{"compound": "α-Al2O3", "space_group": "R-3c", "system": "Mo on Al's site, charge +2, spin 1/2, about C1 symmetry", "method": "PBEsol on HSE06 geometries", "total net spin on aluminum atoms [electrons]": 0.03, "total net spin on molybdenum atoms [electrons]": 0.73, "total net spin on oxygen atoms [electrons]": 0.24}
{"compound": "alpha-quartz GeO2", "space_group": "P3_121", "system": "Al on the Ge site neighboring Hf on the Ge site (AlGe–HfGe), 0 charge state, S = 1/2, symmetry close to C1", "method": "DD-PBE0 on HSE06 geometries", "remark": "HSE06, which gave the structure, may spread the hole too far", "total net spin on aluminum atoms [electrons]": -0.01, "total net spin on germanium atoms [electrons]": 0.00, "total net spin on hafnium atoms [electrons]": -0.01, "total net spin on oxygen atoms [electrons]": 1.02}
{"compound": "wurtzite AlN", "space_group": "P6_3mc", "system": "Tc on the Al site (TcAl), -2 charge state, spin-2, near-Cs symmetry", "method": "DD-PBE0 on HSE06 geometries", "total net spin on aluminum atoms [electrons]": 0.39, "total net spin on nitrogen atoms [electrons]": 0.69, "total net spin on technetium atoms [electrons]": 2.92}
{"compound": "wurtzite GaN", "space_group": "P6_3mc", "system": "Al on the Ga site neighboring F on the N site (AlGa–FN), +1 charge state, S = 1/2, symmetry close to Cs", "method": "PBEsol on HSE06 geometries", "remark": "this charge is never the stable one", "total net spin on aluminum atoms [electrons]": 0.01, "total net spin on fluorine atoms [electrons]": 0.12, "total net spin on gallium atoms [electrons]": 0.49, "total net spin on nitrogen atoms [electrons]": 0.38}